Formula & Symmetry & Theory & Remark & Excess enthalpy over a mechanical mixture of I4/mcm TaSn$_2$ and I4/mcm TaAl$_2$ [meV/atom] \\
\hline
TaAlSn & Imma & WC & doubtful: the cell and its end members may not have kept one structure & 58.92 \\